RPBE gives a 3-atom Ta cluster on Cu(100) (lowest form found, unreacted with the surface) (remark: the same calculation in r2SCAN+rVV10 missed its lab check) a −E_form per atom of the adsorbed cluster, relative to isolated adatoms (positive = stable) of 1.58 eV, an E_detach (one atom to an isolated adatom) of 2.49 eV, a formation energy per atom with respect to bulk metal of 2.08 eV and an average binding energy per atom of the supported cluster, free-atom reference (positive = bound) of 5.39 eV.

r²SCAN+rVV10 gives a 5-atom gold cluster supported on hydroxylated α-Al2O3(0001) bearing 15.3 bridging OH per square nanometre (lowest form found, unreacted with the surface) (remark: this method missed its lab check; a larger cell may hold a lower, longer shape) a −E_form per atom of the adsorbed cluster, relative to isolated adatoms (positive = stable) of 1.26 eV, an E_detach (one atom to an isolated adatom) of 1.08 eV, a formation energy per atom with respect to bulk metal of 1.54 eV, an average binding energy per atom of the supported cluster, free-atom reference (positive = bound) of 2.28 eV and an E_3 + E_2 − EN (adsorbed clusters, N the total number of atoms) of 1.23 eV.

HSE06+D3(BJ)//r²SCAN+rVV10 predicts that Bi_6 on monolayer h-BN (lowest form found, unreacted with the surface) (remark: the same calculation in r2SCAN+rVV10 missed its lab check) has a −E_form per atom of the adsorbed cluster, relative to isolated adatoms (positive = stable) of 1.96 eV, an average binding energy per atom of the supported cluster, free-atom reference (positive = bound) of 2.23 eV and an E_4 + E_2 − EN (adsorbed clusters, N the total number of atoms) of 1.53 eV.

RPBE predicts that a 5-atom W cluster on bare ZrN(100) (lowest form found, unreacted with the surface) (remark: the same calculation in r2SCAN+rVV10 missed its lab check; the program warned about an electronic state) has a −E_form per atom of the adsorbed cluster, relative to isolated adatoms (positive = stable) of 1.96 eV, an E_detach (one atom to an isolated adatom) of 2.74 eV, a formation energy per atom with respect to bulk metal of 2.16 eV, an average binding energy per atom of the supported cluster, free-atom reference (positive = bound) of 5.49 eV and an E_3 + E_2 − EN (adsorbed clusters, N the total number of atoms) of 3.94 eV.

DFT-PBEsol gives Cu_2 on clean Ge(100)-p(2×2) with buckled dimers (lowest form found, unreacted with the surface) (remark: the same calculation in r2SCAN+rVV10 missed its lab check; an atom lies within the surface) a −E_form per atom of the adsorbed cluster, relative to isolated adatoms (positive = stable) of 0.31 eV, an E_detach (one atom to an isolated adatom) of 0.63 eV, a formation energy per atom with respect to bulk metal of 0.54 eV and an average binding energy per atom of the supported cluster, free-atom reference (positive = bound) of 3.54 eV.

RPBE gives a 2-atom Bi cluster on W(110) (lowest form found, unreacted with the surface) (remark: the same calculation in r2SCAN+rVV10 missed its lab check) a −E_form per atom of the adsorbed cluster, relative to isolated adatoms (positive = stable) of -0.07 eV, an E_detach (one atom to an isolated adatom) of -0.13 eV and an average binding energy per atom of the supported cluster, free-atom reference (positive = bound) of 3.71 eV.

rev-vdW-DF2 predicts that 3-atom rhodium cluster on the (111) surface of silicon, each top Si atom capped by one H (lowest form found, including any reaction with the surface) (remark: the same calculation in r2SCAN+rVV10 missed its lab check; it reacts with the surface, and a lower structure may well be missing) has a −E_form per atom of the adsorbed cluster, relative to isolated adatoms (positive = stable) of 0.71 eV, a formation energy per atom with respect to bulk metal of 0.58 eV and an average binding energy per atom of the supported cluster, free-atom reference (positive = bound) of 5.53 eV.

r²SCAN+rVV10 predicts that Ti cluster with 2 atoms on Ti(0001) (lowest form found, unreacted with the surface) (remark: this method missed its lab check; the slab's magnetism may be an artefact) has a −E_form per atom of the adsorbed cluster, relative to isolated adatoms (positive = stable) of 0.01 eV, an E_detach (one atom to an isolated adatom) of 0.01 eV, a formation energy per atom with respect to bulk metal of 0.67 eV and an average binding energy per atom of the supported cluster, free-atom reference (positive = bound) of 4.20 eV.

rev-vdW-DF2 gives Sb_3 cluster on 1L-WS2 (lowest form found, unreacted with the surface) (remark: the same calculation in r2SCAN+rVV10 missed its lab check; a much lower form may have been missed) a −E_form per atom of the adsorbed cluster, relative to isolated adatoms (positive = stable) of 1.81 eV, an E_detach (one atom to an isolated adatom) of 2.35 eV and an average binding energy per atom of the supported cluster, free-atom reference (positive = bound) of 2.10 eV.

RPBE predicts that a 4-atom Sb cluster on TiN(111), with a full layer of NH in the places of the next N (lowest form found, unreacted with the surface) (remark: the same calculation in r2SCAN+rVV10 missed its lab check; an idealized termination) has a −E_form per atom of the adsorbed cluster, relative to isolated adatoms (positive = stable) of 1.99 eV, an E_detach (one atom to an isolated adatom) of 3.20 eV, an average binding energy per atom of the supported cluster, free-atom reference (positive = bound) of 2.14 eV and an E_2 + E_2 − EN (adsorbed clusters, N the total number of atoms) of 2.58 eV.

DFT-PBEsol predicts that Pt_3/θ-TaN(0001)-Ta (clean surface, Ta-terminated) (lowest form found, unreacted with the surface) (remark: the same calculation in r2SCAN+rVV10 missed its lab check) has a −E_form per atom of the adsorbed cluster, relative to isolated adatoms (positive = stable) of -0.02 eV, an E_detach (one atom to an isolated adatom) of 0.06 eV and a formation energy per atom with respect to bulk metal of -1.30 eV.

RPBE predicts that a 3-atom Al cluster on bare NiSi(010), in the setting Pnma, whose b is the shortest axis (lowest form found, including any reaction with the surface) (remark: the same calculation in r2SCAN+rVV10 missed its lab check; may include a change of the surface itself; it reacts with the surface, and a lower structure may well be missing; the thin slab distorts; the surface is metastable, as it has a lower form) has a −E_form per atom of the adsorbed cluster, relative to isolated adatoms (positive = stable) of -0.11 eV, a formation energy per atom with respect to bulk metal of -0.53 eV and an average binding energy per atom of the supported cluster, free-atom reference (positive = bound) of 3.69 eV.